First-principles data

[r²SCAN+rVV10] MAB phase Mo2AlB2(130) surface [No. 65]: surface formation energy = 2.82 J m-2
[r2SCAN] MoRhP [No. 62]: calculated bandgap = 0.00 eV
[r²SCAN+rVV10] Y2Ni2I [No. 187]: formation enthalpy = -0.72 eV atom⁻¹
[r2SCAN] LaTeCl [P4/nmm]: net spin moment = 0.00 Bohr magnetons per atom
[r2SCAN] CuAu-type MgIn: net spin moment = 0.00 Bohr magnetons per atom
[VASP (PBEsol with hybrid band edges)] GeO2 doped to 10^19 cm⁻³ with gallium, grown at 800 °C in 10^−5 bar of hydrogen with the anion chemical potential a fraction 1 of the way from the anion-poor to the anion-rich limit, and subsequently annealed at 750 °C (remark: hydrogen from H2 or its compound with the anion, whichever gives it the lower chemical potential): electron chemical potential at 300 K = 0.614 eV, acceptor binding energy = 0.178 eV, log10 dopant solubility [cm^-3] = 17.24, supersaturation Δμ = 0.395 eV
[our DFT code (r²SCAN)] MoS2 incorporating 10% WS2 and 10^18.5 niobium atoms per cm³, grown at 800 °C with anion share 1 under a hydrogen pressure of 10^−2 bar and subsequently heat-treated at 500 °C (remark: hydrogen from H2 or its compound with the anion, whichever gives it the lower chemical potential; an upper limit): log10 of the compensating charge concentration in cm⁻³ = 12
[r2SCAN] kesterite Ag2ZnSnS4: volume = 23.0 Å³ per atom
[HSE06] CsMgBr3 [No. 194]: calculated bandgap = 5.46 eV
[r2SCAN] CoCuGa3 [P3m1]: mass density = 7.89 g/cm^3, signed distance to the hull of all other phases (positive above) = -20 meV atom⁻¹, cohesive energy Ec = 3.62 eV atom⁻¹, DOS(EF) = 0.25 per eV per atom
[r2SCAN] Si: silicon with 2 Si removed, in charge state +1, structure 17d414: net change in energy since the start = -1.65 eV
[r2SCAN] LiNbO3-type MgTiO3 [No. 161]: calculated bandgap = 3.89 eV; vs experimental value: MgTiO3 (geikielite, R-3): band gap = 3.7 eV
[r2SCAN] double perovskite Sr2CaTeO6: net spin moment = 0.00 Bohr magnetons per atom
[r²SCAN+rVV10] vacancy-ordered double perovskite K2PdCl6(100) surface: surface formation energy = 0.31 J m-2
[r2SCAN] Cs3Li2F5 [I4/mmm]: formation enthalpy = -2.94 eV atom⁻¹
[r²SCAN with spin-orbit coupling] Pb2(BF4)F3 [Cm]: valence-band-edge spin splitting calculated with r²SCAN = 38 meV, r²SCAN spin-splitting energy ΔE at the CBM = 288 meV, valley splitting Δv of the valence band edge at the r²SCAN level = 38 meV
[PBEsol] ilmenite-type ZnGeO3 [No. 148]: formation enthalpy = -1.65 eV atom⁻¹
[r2SCAN] CaPd2Sb(110) surface [No. 225]: work function = 2.99 eV
[r2SCAN] YNiSi [No. 129], interstitial hydrogen: interstitial hydrogen binding energy = 0.67 eV, effective volume of one added hydrogen atom = 1.6 Å^3, change in total magnetization of the cell upon insertion of one H atom = 1.23 Bohr magnetons
[HSE06, with the vacuum from r²SCAN+rVV10] TlIF6 [R-3], (11-20) surface, atoms: as cut, against: CdTe: E_vac − E_VBM (HSE06) = 8.43 eV, HSE06 electron affinity = 3.87 eV
[r²SCAN+rVV10] cristobalite-like GeSe2 [I-42d], (110) surface: surface formation energy = 0.64 J m-2
[our DFT code (r²SCAN, Freysoldt)] threefold-coordinated F in 2 nm HfO2 on 1 nm SiO2 with a +0.4 V dipole: binding energy E_bind = 0.000 eV, threshold drift as log₁₀(ΔVTH/1 mV) = -0.934, decimal logarithm of the gate current per unit area in amperes per square centimetre = -2.36, log10 of the random telegraph noise in µV = 1.86
[PBE] Mo2GaC MAX phase [No. 194]: formation enthalpy = -0.13 eV atom⁻¹
[r²SCAN+rVV10] Na3Sm2Er3Cl18 [No. 6]: volume = 22.6 Å³ per atom
[r²SCAN+rVV10] Hf2Te [No. 12]: volume = 23.7 Å³ per atom
[learned potential, on a structure that it relaxed and DFT didn't] Pd4Te(010) surface [No. 63]: E_ads(O) (MLIP relaxation and energy) = 2.59 eV, MLIP adsorption energy of OOH (MLIP-relaxed structure) = 4.85 eV, adsorption energy difference E_ads(O) − E_ads(OOH) from MLIP relaxations = -2.26 eV
[PBE] La2Ru(011) surface [No. 58] (remark: perhaps lowered by a distortion): surface formation energy = 0.72 J m-2
[VASP (PBEsol)] ruthenium Σ7(21-30) grain boundary co-doped with boron and yttrium: γGB = -0.942 J m-2, strengthening/embrittling energy (positive if embrittling) = 0.839 eV per solute, GB excess volume = 1.11 Å
[r²SCAN+rVV10] K4Ru4Zn2As5 [I4/mmm]: net spin moment = 0.00 Bohr magnetons per atom
[r²SCAN+rVV10] Sc2RePt [No. 225]: formation enthalpy = -0.60 eV atom⁻¹
[r2SCAN] LiAlTiO4 [No. 74]: volume = 9.8 Å³ per atom
[r²SCAN+D4] chalcopyrite CuAlTe2: formation enthalpy = -0.40 eV atom⁻¹